Simulation summary

Formula & System & Theory & Length of the shortest adsorbate-to-surface N-Ru bond [Å] \\
\hline
NO on O-precovered Ru(0001) (quarter monolayer, hcp hollows, 2×2 periodicity) & intact molecule, surface coverage 0.99 nm^-2 & RPBE & 1.76 \\